Simulation summary

formula  symmetry  functional  result
tetragonal Zr5Zn4Al  P4/mmm, #123  r2SCAN meta-GGA  Zr 4d projected DOS at the Fermi level (states/eV per Zr atom) 0.72; Zn 3d projected DOS at the Fermi level (states/eV per Zn atom) 0.009; Al 3p projected DOS at the Fermi level (states/eV per Al atom) 0.10
URhGa5  P4/mmm  r2SCAN meta-GGA  U 6d projected DOS at the Fermi level (states/eV per U atom) 0.28; U 5f projected DOS at the Fermi level (states/eV per U atom) 1.10; Rh 4d projected DOS at the Fermi level (states/eV per Rh atom) 0.24; Ga 4s projected DOS at the Fermi level (states/eV per Ga atom) 0.025; Ga 4p projected DOS at the Fermi level (states/eV per Ga atom) 0.17
tetragonal Zr3AgZn2  P4/mmm, #123  r2SCAN meta-GGA  Zr 4d projected DOS at the Fermi level (states/eV per Zr atom) 0.84; Ag 4d projected DOS at the Fermi level (states/eV per Ag atom) 0.083; Zn 3d projected DOS at the Fermi level (states/eV per Zn atom) 0.008
cubic FeCoNiAl  F-43m, #216  r2SCAN meta-GGA  Fe 3d projected DOS at the Fermi level (states/eV per Fe atom) 0.60; Co 3d projected DOS at the Fermi level (states/eV per Co atom) 0.16; Ni 3d projected DOS at the Fermi level (states/eV per Ni atom) 0.62; Al 3p projected DOS at the Fermi level (states/eV per Al atom) 0.24
orthorhombic ScIrPtZn  Pmmm, #47  r2SCAN meta-GGA  Sc 3d projected DOS at the Fermi level (states/eV per Sc atom) 0.11; Ir 5d projected DOS at the Fermi level (states/eV per Ir atom) 0.17; Pt 5d projected DOS at the Fermi level (states/eV per Pt atom) 0.079; Zn 3d projected DOS at the Fermi level (states/eV per Zn atom) 0.009
orthorhombic C10H4AgN2S8  Pnnm, #58  r2SCAN+rVV10  Ag 4d projected DOS at the Fermi level (states/eV per Ag atom) 0.004; C 2p projected DOS at the Fermi level (states/eV per C atom) 0.060; N 2p projected DOS at the Fermi level (states/eV per N atom) 0.005; H 1s projected DOS at the Fermi level (states/eV per H atom) 0.003; S 3p projected DOS at the Fermi level (states/eV per S atom) 0.14
ScIn  P4/mmm  r2SCAN meta-GGA  Sc 3d projected DOS at the Fermi level (states/eV per Sc atom) 0.82; In 5s projected DOS at the Fermi level (states/eV per In atom) 0.019; In 5p projected DOS at the Fermi level (states/eV per In atom) 0.17
tetragonal Nb4VIr5  P4/mmm, #123  r2SCAN meta-GGA  Nb 4d projected DOS at the Fermi level (states/eV per Nb atom) 0.90; V 3d projected DOS at the Fermi level (states/eV per V atom) 0.86; Ir 5d projected DOS at the Fermi level (states/eV per Ir atom) 0.37
Mn2Pd3Ag  P4/mmm  r2SCAN meta-GGA  Mn 3d projected DOS at the Fermi level (states/eV per Mn atom) 0.14; Pd 4d projected DOS at the Fermi level (states/eV per Pd atom) 0.093; Ag 4d projected DOS at the Fermi level (states/eV per Ag atom) 0.064
hexagonal BaIr3Ge2  P6/mmm, #191  r2SCAN meta-GGA  Ba 5d projected DOS at the Fermi level (states/eV per Ba atom) 0.15; Ir 5d projected DOS at the Fermi level (states/eV per Ir atom) 0.33; Ge 4s projected DOS at the Fermi level (states/eV per Ge atom) 0.029; Ge 4p projected DOS at the Fermi level (states/eV per Ge atom) 0.21
monoclinic Ag6Zn5  C2/m, #12  r2SCAN meta-GGA  Ag 4d projected DOS at the Fermi level (states/eV per Ag atom) 0.032; Zn 3d projected DOS at the Fermi level (states/eV per Zn atom) 0.005
Cr6FeRh5  Immm  r2SCAN meta-GGA  Cr 3d projected DOS at the Fermi level (states/eV per Cr atom) 0.83; Fe 3d projected DOS at the Fermi level (states/eV per Fe atom) 0.59; Rh 4d projected DOS at the Fermi level (states/eV per Rh atom) 0.67
orthorhombic CaZn3  Cmcm, #63  r2SCAN meta-GGA  Ca 3d projected DOS at the Fermi level (states/eV per Ca atom) 0.63; Zn 3d projected DOS at the Fermi level (states/eV per Zn atom) 0.006
orthorhombic EuFe2B6  Immm, #71  r2SCAN meta-GGA  Eu 5d projected DOS at the Fermi level (states/eV per Eu atom) 0.079; Eu 4f projected DOS at the Fermi level (states/eV per Eu atom) 0.62; Fe 3d projected DOS at the Fermi level (states/eV per Fe atom) 0.49; B 2p projected DOS at the Fermi level (states/eV per B atom) 0.087
orthorhombic V3Co4B7  Cmcm, #63  r2SCAN meta-GGA  V 3d projected DOS at the Fermi level (states/eV per V atom) 1.05; Co 3d projected DOS at the Fermi level (states/eV per Co atom) 0.92; B 2p projected DOS at the Fermi level (states/eV per B atom) 0.10
tetragonal MnNi14Ge  P4/mmm, #123  r2SCAN meta-GGA  Mn 3d projected DOS at the Fermi level (states/eV per Mn atom) 0.32; Ni 3d projected DOS at the Fermi level (states/eV per Ni atom) 1.18; Ge 4s projected DOS at the Fermi level (states/eV per Ge atom) 0.059; Ge 4p projected DOS at the Fermi level (states/eV per Ge atom) 0.27
hexagonal V6Ga2P  P-62m, #189  r2SCAN meta-GGA  V 3d projected DOS at the Fermi level (states/eV per V atom) 0.78; Ga 4s projected DOS at the Fermi level (states/eV per Ga atom) 0.011; Ga 4p projected DOS at the Fermi level (states/eV per Ga atom) 0.13; P 3p projected DOS at the Fermi level (states/eV per P atom) 0.044
Sc6Ge2PSe3  C2/m  r2SCAN meta-GGA  Sc 3d projected DOS at the Fermi level (states/eV per Sc atom) 0.33; Ge 4s projected DOS at the Fermi level (states/eV per Ge atom) 0.001; Ge 4p projected DOS at the Fermi level (states/eV per Ge atom) 0.092; P 3p projected DOS at the Fermi level (states/eV per P atom) 0.036; Se 4p projected DOS at the Fermi level (states/eV per Se atom) 0.042
tetragonal MgTiAl2  P4/mmm, #123  r2SCAN meta-GGA  Ti 3d projected DOS at the Fermi level (states/eV per Ti atom) 0.68; Al 3p projected DOS at the Fermi level (states/eV per Al atom) 0.10
trigonal Yb3Co2H12  P-3m1, #164  r2SCAN meta-GGA  Yb 5d projected DOS at the Fermi level (states/eV per Yb atom) 0.044; Yb 4f projected DOS at the Fermi level (states/eV per Yb atom) 2.80; Co 3d projected DOS at the Fermi level (states/eV per Co atom) 0.12; H 1s projected DOS at the Fermi level (states/eV per H atom) 0.006
orthorhombic Mg6GaBi  Amm2, #38  r2SCAN meta-GGA  Ga 4s projected DOS at the Fermi level (states/eV per Ga atom) 0.050; Ga 4p projected DOS at the Fermi level (states/eV per Ga atom) 0.30; Bi 6s projected DOS at the Fermi level (states/eV per Bi atom) 0.030; Bi 6p projected DOS at the Fermi level (states/eV per Bi atom) 0.17
Ti2PdAu  P4/mmm  r2SCAN meta-GGA  Ti 3d projected DOS at the Fermi level (states/eV per Ti atom) 1.15; Pd 4d projected DOS at the Fermi level (states/eV per Pd atom) 0.22; Au 5d projected DOS at the Fermi level (states/eV per Au atom) 0.16
Sc3Ta3Ru10B4  Amm2  r2SCAN meta-GGA  Sc 3d projected DOS at the Fermi level (states/eV per Sc atom) 0.46; Ta 5d projected DOS at the Fermi level (states/eV per Ta atom) 0.42; Ru 4d projected DOS at the Fermi level (states/eV per Ru atom) 0.68; B 2p projected DOS at the Fermi level (states/eV per B atom) 0.23
orthorhombic SrAu2  Imma, #74  r2SCAN meta-GGA  Sr 4d projected DOS at the Fermi level (states/eV per Sr atom) 0.30; Au 5d projected DOS at the Fermi level (states/eV per Au atom) 0.042
LaYPd4Al2  P-6m2  r2SCAN meta-GGA  La 5d projected DOS at the Fermi level (states/eV per La atom) 0.68; La 4f projected DOS at the Fermi level (states/eV per La atom) 0.073; Y 4d projected DOS at the Fermi level (states/eV per Y atom) 0.49; Pd 4d projected DOS at the Fermi level (states/eV per Pd atom) 0.14; Al 3p projected DOS at the Fermi level (states/eV per Al atom) 0.62
LaIrAl3  I4mm  r2SCAN meta-GGA  La 5d projected DOS at the Fermi level (states/eV per La atom) 0.79; La 4f projected DOS at the Fermi level (states/eV per La atom) 0.093; Ir 5d projected DOS at the Fermi level (states/eV per Ir atom) 0.52; Al 3p projected DOS at the Fermi level (states/eV per Al atom) 0.37
monoclinic La6ZnGa3  P2_1/m, #11  r2SCAN meta-GGA  La 5d projected DOS at the Fermi level (states/eV per La atom) 0.85; La 4f projected DOS at the Fermi level (states/eV per La atom) 0.11; Zn 3d projected DOS at the Fermi level (states/eV per Zn atom) 0.012; Ga 4s projected DOS at the Fermi level (states/eV per Ga atom) 0.024; Ga 4p projected DOS at the Fermi level (states/eV per Ga atom) 0.37
tetragonal Sc5Ga2Sn  I4/mcm, #140  r2SCAN meta-GGA  Sc 3d projected DOS at the Fermi level (states/eV per Sc atom) 0.87; Ga 4s projected DOS at the Fermi level (states/eV per Ga atom) 0.014; Ga 4p projected DOS at the Fermi level (states/eV per Ga atom) 0.18; Sn 5s projected DOS at the Fermi level (states/eV per Sn atom) 0.003; Sn 5p projected DOS at the Fermi level (states/eV per Sn atom) 0.046
tetragonal Sr2Ni4Ga3Si  P-4m2, #115  r2SCAN meta-GGA  Sr 4d projected DOS at the Fermi level (states/eV per Sr atom) 0.42; Ni 3d projected DOS at the Fermi level (states/eV per Ni atom) 0.64; Ga 4s projected DOS at the Fermi level (states/eV per Ga atom) 0.061; Ga 4p projected DOS at the Fermi level (states/eV per Ga atom) 0.45; Si 3p projected DOS at the Fermi level (states/eV per Si atom) 0.54
PtAu2Sn6  P-31m  r2SCAN meta-GGA  Pt 5d projected DOS at the Fermi level (states/eV per Pt atom) 0.15; Au 5d projected DOS at the Fermi level (states/eV per Au atom) 0.061; Sn 5s projected DOS at the Fermi level (states/eV per Sn atom) 0.054; Sn 5p projected DOS at the Fermi level (states/eV per Sn atom) 0.44
trigonal Nb3V8W  P3m1, #156  r2SCAN meta-GGA  Nb 4d projected DOS at the Fermi level (states/eV per Nb atom) 0.25; V 3d projected DOS at the Fermi level (states/eV per V atom) 0.64; W 5d projected DOS at the Fermi level (states/eV per W atom) 0.24
tetragonal CaNiPtGe2  I-4m2, #119  r2SCAN meta-GGA  Ca 3d projected DOS at the Fermi level (states/eV per Ca atom) 0.35; Ni 3d projected DOS at the Fermi level (states/eV per Ni atom) 0.90; Pt 5d projected DOS at the Fermi level (states/eV per Pt atom) 0.47; Ge 4s projected DOS at the Fermi level (states/eV per Ge atom) 0.046; Ge 4p projected DOS at the Fermi level (states/eV per Ge atom) 0.42